DFT results

Q: What does PBE give for a (0001) film of niobium disilicide (around 9 angstroms thick, outermost niobium swapped out for molybdenum)?
A: The work function is 4.45 eV.

Q: What does RPBE give for a (100)-oriented IrPdGe surface [P4/nmm] (7.7 Å slab)?
A: The work function is 4.55 eV.

Q: What does PBEsol give for the (111) surface of FeIr3 [Pm-3m] (4.3 Å film) (remark: doubtful)?
A: The work function is 5.41 eV.

Task: estimate the PBE result for a neutral Ti vacancy in cubic strontium titanium oxide [Pm-3m] (relative to the pure elements, supercell of 40 atoms).
Answer: formation enthalpy 14.45 eV